{"formula": "bixbyite In2O3", "sg": "Ia-3, #206", "case": "titanium on the indium site next to zinc on the indium site (Ti(In)–Zn(In)), charge +1, spin 1/2, on the In site with 6 O at a mean 2.19 Å and the In site with 6 O at a mean 2.19 Å, about C1 symmetry, nucleus: Zn with 4 O at 1.98 to 2.13 Å, part of the defect, 2.68 Å from the atom with the most spin", "xc": "DFT-HSE06", "remark": "a lower, rearranged state exists; the isotropic part lacks core polarization", "isotropic ⁶⁷Zn hyperfine coupling a [MHz]": -15.9, "axial ⁶⁷Zn hyperfine coupling b (A∥ = a + 2b) [MHz]": 1.04}
{"formula": "α-GaN", "case": "zinc on the gallium site next to fluorine at an interstitial site (Zn(Ga)–F(i)), charge -1, spin 1/2, about Cs symmetry, nucleus: Zn with 3 N at 1.95 to 2.02 Å and 1 F at 1.96 Å, part of the defect, 2.91 Å from the atom with the most spin", "xc": "r²SCAN on HSE06 geometries", "remark": "the isotropic part lacks core polarization", "isotropic ⁶⁷Zn hyperfine coupling a [MHz]": -2.79, "axial ⁶⁷Zn hyperfine coupling b (A∥ = a + 2b) [MHz]": 0.33}